Computed values

Crystal, Symmetry, Case, Method, Remark, Result
alpha-alumina, R-3c, "Hg at the Al position, charge -1, atom: Al with 6 O at 1.91 to 1.92 Å, 3.0 Å from the defect", r2SCAN ΔSCF, "such values missed their lab check, which had only other elements", Al 2p binding energy shift with respect to the pristine bulk -0.72 eV; initial-state Al 2p binding-energy shift with respect to the pristine crystal -0.71 eV; screening contribution to the Al 2p binding-energy shift with respect to the pristine crystal -0.01 eV
aluminum nitride (AlN), -, "N self-interstitial, charge -1, atom: Al with 4 N at 1.75 to 1.90 Å, 1.7 Å from the defect", r2SCAN ΔSCF, "such values missed their lab check, which had only other elements", Al 2p binding energy shift with respect to the pristine bulk -1.14 eV; initial-state Al 2p binding-energy shift with respect to the pristine crystal -1.09 eV; screening contribution to the Al 2p binding-energy shift with respect to the pristine crystal -0.05 eV
a-Al2O3/a-SiO2 stack, -, Al atom (bonded to 1 H at 1.62 Å and 4 O at 1.74 to 1.94 Å; bonded to the added H; 1.2 Å into the amorphous Al2O3 from the interface) at interstitial H (charge -1; 0.5 Å into the amorphous Al2O3 from the interface) in a stack, r2SCAN ΔSCF on HSE06 geometries, atoms' shifts narrowly missed their lab check; one small model of the interface; includes a wider rearrangement of the stack; the frozen core made Al's shifts 12% off in test molecules, ΔBE(Al 2p) vs. the interior mean of defect-free amorphous Al2O3 -0.74 eV